Y2Mn5Fe6Co6 (R-3m) by PBE -> net magnetic moment μ 0.9 Bohr magnetons per atom
Mn2NiAuSb2 (R3m), P = 4 GPa by PBEsol -> net magnetic moment μ 1.5 Bohr magnetons per atom
HfMn6Sn6 (P6/mmm), biaxially strained by -1.5% in the (0001) plane by PBE -> net magnetic moment μ 1.0 Bohr magnetons per atom
TiCoPtCu (Pmmm), with the lattice vectors of TiCoPtAl by PBEsol -> net magnetic moment μ 0.0 Bohr magnetons per atom